a-InGaZnO (In:Ga:Zn = 1:1:2), O atom (bonded to 1 In, 1 Ga and 1 Zn; 2.84 Å from the defect) at interstitial H (charge -1; as a hydroxyl; nearest metals Zn at 2.3 Å, Zn at 2.3 Å, Ga at 2.5 Å, Ga at 2.8 Å and In at 3.0 Å); DFT-r2SCAN (remark: such values missed their lab check; a learned potential made the glass; metals trap two of the electrons, and in HSE06 such forms are almost never as stable as charge +1); ¹⁷O NMR quadrupolar coupling parameter C_Q 4.70 MHz; quadrupolar asymmetry parameter ηQ 0.57
amorphous InGaZnO4 of low density (5.24 g/cm³), O atom (bonded to 4 In; 3.77 Å from the defect) at an O vacancy (charge +2; the missing O was bonded to 2 In and 2 Zn; nearest metals In at 2.0 Å, Zn at 2.2 Å, Zn at 2.3 Å, Ga at 3.4 Å and Ga at 3.8 Å); LAK on r2SCAN geometries (remark: such values missed their lab check; a learned potential made the glass; includes a lasting rearrangement of the glass); ¹⁷O NMR quadrupolar coupling parameter C_Q 1.45 MHz
amorphous Ga-Zn mixed oxide with a molar Ga-to-Zn ratio of 1:5, O atom (bonded to 2 Ga and 1 Zn; 3.15 Å from the defect) at an O vacancy holding one H (charge -1; as H on metal; the missing O was bonded to 1 Ga and 3 Zn; nearest metals Zn at 1.4 Å, Zn at 1.9 Å, Zn at 2.0 Å, Ga at 2.3 Å and Zn at 3.3 Å); LAK on r2SCAN geometries (remark: such values missed their lab check; a learned potential made the glass; it may ionize in a larger cell; metals trap two of the electrons, and in HSE06 such forms are almost never as stable as charge +1); ¹⁷O NMR quadrupolar coupling parameter C_Q 3.91 MHz
a-InGaZnO (In:Ga:Zn = 2:1:1), O atom (of a hydroxyl; neighbours Ga at 1.87 Å (which has 4 O), In at 2.15 Å (4 O); H at 1.007 Å; 1.01 Å from the defect) at an O vacancy holding two H (charge +2; as one H on metal and a hydroxyl; the missing O was bonded to 1 In, 1 Ga and 2 Zn; nearest metals In at 1.8 Å, Zn at 2.0 Å, Zn at 2.2 Å, Ga at 2.4 Å and Zn at 3.6 Å); LAK on r2SCAN geometries (remark: such values missed their lab check; a learned potential made the glass); ¹⁷O NMR quadrupolar coupling parameter C_Q 6.15 MHz; quadrupolar asymmetry parameter ηQ 0.47
amorphous Ga-Zn oxide (Ga:Zn = 1:2), O atom (bonded to 1 Ga and 2 Zn at 1.81 to 1.92 Å), defect-free, quenched sample 2; DFT-r2SCAN (remark: such values missed their lab check; a learned potential made the glass); ¹⁷O NMR quadrupolar coupling parameter C_Q 5.16 MHz; quadrupolar asymmetry parameter ηQ 0.17
amorphous In-Zn mixed oxide with a molar In-to-Zn ratio of 1:1, O atom (bonded to 1 In and 3 Zn; 2.89 Å from the defect) at interstitial H (charge -1; as H on metal; nearest metals Zn at 1.7 Å, In at 1.8 Å, In at 3.1 Å, Zn at 3.1 Å and In at 3.3 Å); HSE06 on r2SCAN geometries (remark: such values missed their lab check; a learned potential made the glass; usually not the lowest form at this charge; includes a lasting rearrangement of the glass); ¹⁷O NMR quadrupolar coupling parameter C_Q 3.07 MHz
amorphous In-Zn mixed oxide with a molar In-to-Zn ratio of 2:1, O atom (bonded to 4 In; 2.68 Å from the defect) at an O vacancy holding two H (charge +2; as one H on metal and a hydroxyl; the missing O was bonded to 4 In; nearest metals In at 2.1 Å, In at 2.2 Å, In at 2.7 Å, In at 3.1 Å and In at 3.5 Å); DFT-r2SCAN (remark: such values missed their lab check; a learned potential made the glass); ¹⁷O NMR quadrupolar coupling parameter C_Q -3.11 MHz; quadrupolar asymmetry parameter ηQ 0.81
a-InGaZnO (In:Ga:Zn = 2:2:1), O atom (of a hydroxyl; neighbours In at 2.24 Å (which has 5 O), In at 2.25 Å (6 O), In at 2.37 Å (6 O); H at 0.993 Å; 0.99 Å from the defect) at interstitial H (charge -1; as a hydroxyl; nearest metals In at 2.6 Å, In at 2.8 Å, In at 2.9 Å, Ga at 3.0 Å and In at 3.1 Å); DFT-r2SCAN (remark: such values missed their lab check; a learned potential made the glass; the structure isn't a minimum in HSE06; metals trap two of the electrons, and in HSE06 such forms are almost never as stable as charge +1; includes a lasting rearrangement of the glass; the sign means little, as η is near 1); ¹⁷O NMR quadrupolar coupling parameter C_Q 5.30 MHz; quadrupolar asymmetry parameter ηQ 0.89
a-InGaZnO (In:Ga:Zn = 3:1:2), O atom (bonded to 3 In and 1 Ga at 1.87 to 2.52 Å), undefected host, quenched structure no. 1; LAK on r2SCAN geometries (remark: such values missed their lab check; a learned potential made the glass; the sign means little, as η is near 1); ¹⁷O NMR quadrupolar coupling parameter C_Q -2.80 MHz
a-InGaZnO (In:Ga:Zn = 3:1:1), O atom (bonded to 3 In and 1 Ga; 2.70 Å from the defect) at an O vacancy holding one H (charge +1; as H on metal; the missing O was bonded to 3 In; nearest metals In at 2.1 Å, In at 2.1 Å, In at 2.1 Å, Ga at 3.5 Å and In at 3.8 Å); DFT-r2SCAN (remark: such values missed their lab check; a learned potential made the glass); ¹⁷O NMR quadrupolar coupling parameter C_Q 2.38 MHz; quadrupolar asymmetry parameter ηQ 0.59
amorphous Ga-Zn oxide (Ga:Zn = 2:1), O atom (bonded to 2 Ga and 1 Zn; 2.97 Å from the defect) at an O vacancy holding one H (charge +1; as H on metal; the missing O was bonded to 2 Ga and 1 Zn; nearest metals Ga at 1.8 Å, Zn at 2.2 Å, Ga at 2.8 Å, Ga at 3.1 Å and Ga at 3.3 Å); DFT-r2SCAN (remark: such values missed their lab check; a learned potential made the glass); ¹⁷O NMR quadrupolar coupling parameter C_Q 4.13 MHz; quadrupolar asymmetry parameter ηQ 0.78
amorphous In-Zn mixed oxide with a molar In-to-Zn ratio of 1:3, O atom (bonded to 2 In and 2 Zn; to 2 In and 1 Zn without the defect; 3.46 Å from the defect) at an O vacancy holding one H (charge +1; as H on metal; the missing O was bonded to 2 In and 2 Zn; nearest metals Zn at 1.8 Å, In at 2.2 Å, In at 2.4 Å, Zn at 2.6 Å and Zn at 3.0 Å); HSE06 on r2SCAN geometries (remark: such values missed their lab check; a learned potential made the glass; the sign means little, as η is near 1); ¹⁷O NMR quadrupolar coupling parameter C_Q 3.16 MHz